compound, space group, system, functional, remark, result
clean AlAs(110), -, "band of the antisymmetric C-H stretch of CH3 bonded to C (6 modes per cell) at the reacting site after the step AsH2C(CH3)3(g) → AsHC(CH3)3* + H* (at two bonded surface atoms (bare Al and bare As)), cell covering 1.4 square nanometres", r²SCAN+rVV10, the product may have lower forms, "harmonic wave number of the lowest-energy mode in the band 3036 cm^-1; harmonic wavenumber of the highest mode in the band 3090 cm^-1; harmonic wavenumber for polarization perpendicular to the surface 3053 cm^-1; band position (harmonic, electric vector parallel to the surface) 3071 cm^-1"
one Cd atom on a suspended graphene membrane with a four-atom pore made by removing one C and the three atoms bonded to it, -, -, RPBE on r²SCAN+rVV10 geometries, the same calculation in r2SCAN+rVV10 missed its lab check, "E_ads at the most favorable site, referenced to the isolated atom, positive for binding -0.14 eV; energy relative to an adatom on the pristine sheet at its deepest site 0.03 eV"
dissociation of adsorbed CH3C(CH)OH into adsorbed CH2C(CH)OH and H on Cu(111), -, -, harmonic transition-state theory on rev-vdW-DF2, this method missed its lab check on barriers, "log10(k_1/s⁻¹), forward step, T = 200 °C -0.3; log10(k_1/s⁻¹), forward step, T = 300 °C 1.9; log10(k_1/s⁻¹), forward step, T = 400 °C 3.4; common logarithm of the rate constant of the back reaction in s⁻¹ per site, at 300 °C and unit coverages 7.3"
W2CoB2, Immm, "averaged over orientations, single crystal with fully diffuse surfaces", PBEsol + a Boltzmann size-effect model, not checked against measurements; its bulk resistivity comes from a calculation that missed its lab check, resistivity at 295 K for a film thickness of 5 nm 28.9 μΩ cm; resistivity at 295 K for a film thickness of 10 nm 23.3 μΩ cm; resistivity at 295 K for a film thickness of 20 nm 20.4 μΩ cm; resistivity at 295 K for a film thickness of 50 nm 18.8 μΩ cm
gas-phase reaction GeMe3(NEt2) → GeMe2(NEt2) + Me, -, -, a collision-limit estimate on PBE0-D3(BJ), not checked against measurements, common logarithm of an upper bound on the high-pressure-limit rate constant in s⁻¹ at 200 °C -15.7; common logarithm of an upper bound on the high-pressure-limit rate constant in s⁻¹ at 300 °C -9.8; common logarithm of an upper bound on the high-pressure-limit rate constant in s⁻¹ at 400 °C -5.6
gaseous ZrCl(OMe)2⁺, -, "singlet, cation of: chlorodimethoxozirconium", ωB97X-D3(BJ), -, E_ZPE 2.332 eV
O at the asymmetric 33.6° grain boundary (-2 -13 5)/(-3 -3 2) (Σ33) in bcc Mo, -, "lowest-energy configuration found, 2.86 solute atoms/nm²", DFT-PBEsol, not checked against measurements, "E_seg relative to the most stable site in bulk Mo, averaged per solute atom (negative if bound) -2.79 eV"
low-density amorphous InGaZnO4 (5.53 g/cm³), -, "O atom (bonded to 1 In, 1 Ga and 1 Zn; 2.87 Å from the defect) at an O vacancy holding one H (charge -1; as H on metal; the missing O was bonded to 2 In and 1 Ga; nearest metals In at 1.9 Å, Ga at 1.9 Å, In at 2.1 Å, Zn at 3.9 Å and Zn at 3.9 Å)", LAK on r²SCAN geometries, "such values missed their lab check; a learned potential made the glass; metals trap two of the electrons, and in HSE06 such forms are almost never as stable as charge +1", ¹⁷O quadrupole coupling constant (C_Q) 4.77 MHz
Hf0.5Zr0.5O2:Si (6.25 cat%) in the monoclinic P21/c phase, -, "+2% biaxial strain relative to the polar phase's (001) plane, lowest-energy orientation for this phase, one Hf15Zr15Si2O64 SQS cell", DFT-r2SCAN, not checked against measurements, calculated electronic band gap (counting any defect levels) 4.43 eV
pristine C54 TiSi2(001), -, "surface Ti atom (bonded to H and 8 Si, and to C and Co of the adsorbate; level with the adsorbate-free surface's top heavy atom) beside intact adsorbed CoCp2, adsorbate coverage of 0.64 per nm²", RPBE ΔSCF on r²SCAN+rVV10 geometries, "its lab check passed, but had no case like this; the thin slab distorts; the surface is metastable, as it has a lower form; partly dissociated, with a bond stretched by over 18%", Ti 2p3/2 relative binding energy (substrate line set to zero) 0.52 eV
W_ad on free-standing ML h-BN, -, -, r²SCAN+rVV10, not checked against measurements, binding energy of the free neutral atom to the sheet (positive if bound) 0.34 eV
vacant O site near the boundary between non-crystalline HfO2 and non-crystalline InGa3Zn2O8, -, "5.5 Å into the amorphous HfO2 from interface 2, total charge +2, reaction: H in the O vacancy + H on a nearby anion → the vacancy + H2", HSE06 + transition-state theory with a kT/h prefactor, one path at one site in one model; not checked against measurements, log10(k_f/s⁻¹) with zero-point energy correction at 125 °C -8.6; log10(k_f/s⁻¹) with zero-point energy correction at 400 °C 0.4